DFT results

We ran optB88-vdW on a neutral vacant lead site (Va_Pb) (4-fold site) in F₇IPb₄ (#63) (24-site supercell) (remark: doubtful: the moment doesn't fit the electron count, so bands are partly filled on this k-mesh) and found that its total spin magnetic moment of the cell is 1.406 Bohr magnetons and its highest spin magnetic moment among all atomic sites is 0.540 Bohr magnetons.

We ran WC on a neutral As interstitial in In3Al2P2As3 (Imm2) (30-atom cell) (remark: doubtful) and found that its total spin magnetic moment of the cell is 0.475 Bohr magnetons and its highest spin magnetic moment among all atomic sites is 0.122 Bohr magnetons.

We ran r2SCAN+rVV10 on substitutional gallium on the cadmium site (Ga_Cd) in Ag₂CdS₄Si (#31) (1 in every 4 substituted) and found that its total spin magnetic moment of the cell is 0.965 Bohr magnetons and its highest spin magnetic moment among all atomic sites is 0.231 Bohr magnetons.

We ran DFT (PBEsol) on neutral interstitial oxygen (Oᵢ) in Ga₂O₄V (#74) (28-site supercell) and found that its total spin magnetic moment of the cell is 0.001 Bohr magnetons.

We ran r2SCAN meta-GGA on Ag substituting for Ca in Cs2Ca2PAs (P4mm) (1 in 8) and found that its total spin magnetic moment of the cell is 1 Bohr magnetons and its highest spin magnetic moment among all atomic sites is 0.132 Bohr magnetons.

We ran DFT-LDA on substitutional gold on the silicon site (Au_Si) in akimotoite (magnesium metasilicate) (dopant: Au, 25%) and found that its total spin magnetic moment of the cell is 1 Bohr magnetons and its highest spin magnetic moment among all atomic sites is 0.364 Bohr magnetons.

When substitutional radium on the cesium site (Ra_Cs) in CsBF₄ (cesium tetrafluoroborate) (#62) (1 in every 4 substituted) is calculated with DFT (PBEsol) (remark: doubtful: the cell isn't fully relaxed), the total spin magnetic moment of the cell is 0.500 Bohr magnetons and the highest spin magnetic moment among all atomic sites is 0.045 Bohr magnetons.

When Ba substituting for Cs in CsH (P-6m2) (1 in 18) is calculated with r2SCAN meta-GGA (remark: doubtful), the total spin magnetic moment of the cell is 0.486 Bohr magnetons and the highest spin magnetic moment among all atomic sites is 0.014 Bohr magnetons.

When a neutral Te-on-Mo antisite (site 2 of 2) in WMo2VTe8 (P1) (24-atom cell) is calculated with HSE06 hybrid DFT (remark: doubtful), the total spin magnetic moment of the cell is 1.809 Bohr magnetons and the highest spin magnetic moment among all atomic sites is 1.945 Bohr magnetons.

We ran MS1 on Bi substituting for Hg in SrHgO2 (R-3m) (1 in 7) and found that its total spin magnetic moment of the cell is 0.999 Bohr magnetons and its highest spin magnetic moment among all atomic sites is 0.275 Bohr magnetons.

When substitutional silicon on the phosphorus site (Si_P) in As₄In₇P₃ (#146) (1 in every 6 substituted) is calculated with optPBE-vdW (remark: doubtful), the total spin magnetic moment of the cell is 0.190 Bohr magnetons and the highest spin magnetic moment among all atomic sites is 0.016 Bohr magnetons.

When a neutral tin-on-sulfur antisite defect (Sn_S) (site 1 of 8) in S₈SnTi₂Zr (#156) (36-site supercell) is calculated with DFT-LDA, the total spin magnetic moment of the cell is 0.000 Bohr magnetons and the highest spin magnetic moment among all atomic sites is 0.000 Bohr magnetons.

We ran r2SCAN+rVV10 on substitutional vanadium on the chromium site in CrO₂F₂ (chromyl fluoride) (#14) (1 in every 8 substituted) and found that its total spin magnetic moment of the cell is 1 Bohr magnetons and its highest spin magnetic moment among all atomic sites is 0.619 Bohr magnetons.

We ran DFT (PBEsol) on substitutional antimony on the copper site (Sb_Cu) (site 1 of 2) in CuF₆Pt (#2) (1 in every 6 substituted) and found that its total spin magnetic moment of the cell is 4 Bohr magnetons and its highest spin magnetic moment among all atomic sites is 0.591 Bohr magnetons.

We ran DFT (PBEsol) on substitutional barium on the niobium site (Ba_Nb) in cubic pyrochlore calcium pyroniobate (1 in every 8 substituted) and found that its total spin magnetic moment of the cell is 3 Bohr magnetons and its highest spin magnetic moment among all atomic sites is 0.437 Bohr magnetons.

We ran r2SCAN+D4 on Sb substituting for S (site 1 of 3) in monoclinic Ga2S3 (Cc) (1 in 24) and found that its total spin magnetic moment of the cell is 1 Bohr magnetons and its highest spin magnetic moment among all atomic sites is 0.311 Bohr magnetons.

When Pd substituting for Ni in Ni2GeO4 (Fd-3m) (1 in 8) is calculated with HSE06 hybrid DFT (remark: doubtful), the total spin magnetic moment of the cell is 12 Bohr magnetons.

When substitutional zinc on the aluminum site (Zn_Al) (site 3 of 3) in Al₃As₄B₃Sb₂ (#156) (dopant: Zn, 16.7%) is calculated with DFT-LDA (remark: doubtful), the total spin magnetic moment of the cell is 0.000 Bohr magnetons and the highest spin magnetic moment among all atomic sites is 0.000 Bohr magnetons.

When Rh substituting for Hg in HgTe (F-43m) (1 in 16) is calculated with optB88-vdW (remark: doubtful), the total spin magnetic moment of the cell is 1.002 Bohr magnetons and the highest spin magnetic moment among all atomic sites is 0.446 Bohr magnetons.

We ran r2SCAN+rVV10 on a neutral vacant nitrogen site (Va_N) (site 2 of 2) in MnN₃Sr₃ (#63) (28-site supercell) and found that its total spin magnetic moment of the cell is 1 Bohr magnetons and its highest spin magnetic moment among all atomic sites is 2.819 Bohr magnetons.

When substitutional chlorine on the selenium site (Cl_Se) in Ag₃NaSe₄Ti (#215) (1 in every 16 substituted) is calculated with DFT (PBEsol), the total spin magnetic moment of the cell is 0.926 Bohr magnetons and the highest spin magnetic moment among all atomic sites is 0.595 Bohr magnetons.

When a neutral P vacancy in pyrite-type PtP2 (Pa-3) (24-atom cell) is calculated with DFT (PBEsol) (remark: doubtful: the moment doesn't fit the electron count, so bands are partly filled on this k-mesh), the total spin magnetic moment of the cell is 0.726 Bohr magnetons and the highest spin magnetic moment among all atomic sites is 0.111 Bohr magnetons.

We ran HSE06 hybrid DFT on substitutional aluminum on the silicon site (Al_Si) (site 4 of 4) in C₇Si₄Ti₃ (#160) (dopant: Al, 25%) (remark: doubtful) and found that its total spin magnetic moment of the cell is 0.375 Bohr magnetons and its highest spin magnetic moment among all atomic sites is 0.204 Bohr magnetons.

We ran r2SCAN meta-GGA on substitutional zirconium on the tantalum site (Zr_Ta) in AgTaF₆ (silver hexafluorotantalate) (#132) (1 in every 4 substituted) and found that its total spin magnetic moment of the cell is 1 Bohr magnetons and its highest spin magnetic moment among all atomic sites is 0.217 Bohr magnetons.